According to PET-MAD, the (021) surface plane of ordered W0.5Mo0.5NiP2 (space group Pmmn) has an adsorption energy of whole CO by a learned potential, which relaxed the structures of -1.97 eV.

According to PET-MAD, the (110) surface plane of MgNi2Sn (space group Fm-3m) has an adsorption energy of whole CO by a learned potential, which relaxed the structures of -1.69 eV.